Computed values

Within MACE-MPA-0+D3(BJ) (machine-learned potential), a neutral O vacancy (site 1 of 3) in Ba3Si6N4O9 in P3 (44-atom cell, from the pure elements) is found to have an energy of formation of 6.2 eV. A (010) thin film of YScInN$_{3}$ (about 7 Å thick (on the ordered crystal's own axes)) was studied in LAK, where its CBM depth below vacuum equals 2.4 eV.